{"compound": "(10-11) Co2IrSc4 surface", "space_group": "R-3m", "system": "11.2 Å thick layer", "method": "DFT-PBEsol", "surface formation energy [J/m^2]": 1.71}
{"compound": "CaLa2O6Rh", "space_group": "R-3", "method": "PBEsol+DMFT", "largest lasting magnetic moment of any d shell in the paramagnetic regime [μB]": 0.807, "max. d-shell μ_inst [μB]": 1.405}
{"compound": "MgRhZr2", "space_group": "P4mm", "method": "PET-OMAD-S (machine-learned potential)", "atomic volume [Å³/atom]": 19.1}
{"compound": "NaCl-type SeSn", "system": "Tl-on-Sn substitution (Tl_Sn), site fraction 1/16", "method": "N12", "remark": "doubtful", "substitution energy [eV]": 0.18}
{"compound": "antiperovskite CCo3Zn", "method": "DFT-HSE06", "remark": "doubtful: the cell isn't fully relaxed", "density of states N(E) averaged over approximately EF ± 0.4 eV [states/eV per atom]": 0.158, "spin polarization near EF [%]": -24.28, "maximum atom-resolved spin moment [μB]": 1.959}
{"compound": "GeIr3Ni3Si5", "space_group": "Pmm2", "method": "PBEsol+DMFT", "largest lasting magnetic moment of any d shell in the paramagnetic regime [μB]": 0.030, "max. d-shell μ_inst [μB]": 0.974, "mass enhancement m*/m": 1.052}
{"compound": "GaScTa", "space_group": "P4/nmm", "method": "DFT-r2SCAN", "lattice parameter along the a axis [Å]": 3.926, "unit cell dimension c [Å]": 7.526, "mass per unit volume [g/cm³]": 8.466, "mean NN distance [Å]": 2.806, "minimum nearest-neighbour distance [Å]": 2.776}
{"compound": "(100) Cu2NiSi surface", "space_group": "I-4m2", "system": "7.2 Å thick layer", "method": "r2SCAN+rVV10", "work function [eV]": 4.85}
{"compound": "V3PN", "space_group": "Cmcm", "system": "(110) surface, 11.7 Å film", "method": "HISS", "work function [eV]": 3.80}
{"compound": "As3Ga6P2Sb", "space_group": "Pmm2", "system": "Mg-on-Ga substitution (Mg_Ga) (site 1 of 4), site fraction 1/12", "method": "DFT-r2SCAN", "remark": "doubtful", "substitution energy [eV]": 0.32}
{"compound": "CoScZr2", "system": "thin (100)-oriented layer, film thickness ~9 Å, plane indexed on the ordered lattice, Ni replacing the outermost Co atoms", "method": "DFT-PBEsol", "mean NN distance [Å]": 2.484, "thickness d from the bottommost to the topmost atom [Å]": 8.068, "nearest-neighbor distance between a substituted site and the rest of the film [Å]": 2.552}
{"compound": "Al3Au2Hf2RhZr", "space_group": "Amm2", "system": "neutral H at an interstitial site (H_i), 36-atom supercell", "method": "HSE12s", "density of states N(E) averaged over approximately EF ± 0.4 eV [states/eV per atom]": 0.369}
{"compound": "(001) GaIrSc surface", "space_group": "Pnma", "system": "11.2 Å thick layer", "method": "DFT-r2SCAN", "work function [eV]": 4.49}
{"compound": "B2GeV5", "space_group": "I4/mcm", "system": "neutral B self-interstitial (B_i), 32-atom supercell", "method": "r2SCAN+rVV10", "density of states N(E) averaged over approximately EF ± 0.4 eV [states/eV per atom]": 0.394}
{"compound": "anatase TiO2", "space_group": "I41/amd", "system": "P substituting for O, 1 in 20", "method": "DFT-HSE06", "unit cell dimension c [Å]": 9.715, "doped-site bond distance d_avg, averaged over the 3 nearest neighbours [Å]": 2.355, "relative change in volume per atom [%]": 5.264}
{"compound": "(100) FH2K2Rb surface", "space_group": "I4/mmm", "system": "7.9 Å thick layer", "method": "DFT-HSE06", "film thickness (nucleus to nucleus) [Å]": 6.298, "minimum nearest-neighbour distance [Å]": 2.649}
{"compound": "NbV2Sn2S10", "space_group": "P-3m1", "system": "Bi substituting for Sn, 1 in 6", "method": "rVV10", "density of states N(E) averaged over approximately EF ± 0.4 eV [states/eV per atom]": 0.540, "spin polarization near EF [%]": 54.59, "maximum atom-resolved spin moment [μB]": 1.146}
{"compound": "(001) Mn4NbP2 surface", "space_group": "P42/mnm", "system": "5.4 Å thick layer", "method": "r2SCAN+rVV10", "remark": "doubtful: it includes the strain energy of another functional's geometry", "surface formation energy [J/m^2]": 3.22}
{"compound": "S6SrW2", "space_group": "C2/m", "method": "DFT-PBEsol", "atomic volume [Å³/atom]": 23.1}
{"compound": "Br2Cl4PdTl2", "space_group": "I4/mmm", "method": "PET-MAD-S 1.6 (machine-learned potential)", "G_Hill [GPa]": 8.69, "Young's modulus E in the Hill approximation [GPa]": 22.40, "C11 [GPa]": 28.66, "C12 [GPa]": 8.48, "C13 [GPa]": 14.61, "C33 [GPa]": 27.02}
{"compound": "GeS3Se3Y8", "space_group": "R-3m", "system": "neutral S self-interstitial (S_i), 30-atom supercell", "method": "MGGAC", "density of states N(E) averaged over approximately EF ± 0.4 eV [states/eV per atom]": 0.375}
{"compound": "AuBa2RhSr2", "space_group": "P-4m2", "method": "DFT-HSE06", "theoretical band-gap energy [eV]": 0.00}
{"compound": "Al2CNOSc", "space_group": "R-3m", "system": "Lu-on-Sc substitution (Lu_Sc) (next to 6 C), site fraction 1/6", "method": "DFT-PBEsol", "substitution energy [eV]": 0.43}
{"compound": "ScAuCuGa", "space_group": "F-43m", "system": "(110) surface, 4.5 Å film", "method": "PET-OMAD-S (machine-learned potential)", "surface formation energy [J/m^2]": 1.21}
{"compound": "(110) zircon-type AsO4Sc surface", "system": "9.5 Å thick layer", "method": "DFT-r2SCAN", "ionization energy [eV]": 8.24}
{"compound": "ordered RbO2I0.25Cl0.75", "space_group": "Imm2", "method": "DFT-r2SCAN", "direction-averaged hole mass mh (harmonic mean) [mₑ]": 1.756, "RbO2Cl–RbO2I mixing energy (Cmcm endmembers as reference) [meV atom⁻¹]": 8.030}
{"compound": "BaIO6Tl", "space_group": "P312", "system": "neutral O self-interstitial (O_i), 27-site supercell, all Δμ = 0 relative to the elemental phases", "method": "r2SCAN+D3(BJ)-ATM", "defect formation energy [eV]": 1.45}
{"compound": "Pt2SSe5V", "space_group": "Cm", "method": "DFT (LDA)", "density of states N(E) averaged over approximately EF ± 0.2 eV [states/eV per atom]": 0.326, "spin polarization near EF [%]": 79.02, "maximum atom-resolved spin moment [μB]": 1.153}
{"compound": "Al2Te5", "space_group": "Cmc21", "method": "rev-vdW-DF2", "atomic volume [Å³/atom]": 32.4}
{"compound": "(11-20) BaIrO6Sb surface", "space_group": "P312", "system": "10.6 Å thick layer", "method": "DFT-r2SCAN", "mean NN distance [Å]": 1.981, "film thickness (nucleus to nucleus) [Å]": 10.68, "minimum nearest-neighbour distance [Å]": 1.716}
{"compound": "GaGeMn", "space_group": "P4/nmm", "system": "Pb-on-Ga substitution (Pb_Ga), site fraction 1/8", "method": "BEEF-vdW", "remark": "doubtful", "total magnetic moment per cell [μB]": 19.77}
{"compound": "BK3P2", "space_group": "C2/c", "system": "neutral Ar at an interstitial site (Ar_i), 24-site supercell, all Δμ = 0 relative to the elemental phases", "method": "DFT-r2SCAN", "defect formation energy [eV]": 1.09}